DFT results

1. clean Ge(111)-(2×2) adatom reconstruction, reaction SiH2Cl2(g) → SiHCl2* + H* (dissociative adsorption; SiHCl2 goes to the Ge rest atom and H to the Ge adatom) at an adatom and the nearest rest atom (bare Ge and bare Ge), lateral cell area of 1.66 nm²: r2SCAN+rVV10 length of the new Si-Ge bond in the product 2.38 Å, length of the new H-Ge bond in the product 1.61 Å
2. clean silicon (001) surface with a 2×1 reconstruction, reaction SiH4(g) → SiH3* + H* (dissociative adsorption) at the two atoms of one dimer (bare Ge and bare Ge), lateral cell area of 2.36 nm²: r2SCAN+rVV10 length of the new Si-Ge bond in the product 2.37 Å, length of the new H-Ge bond in the product 1.54 Å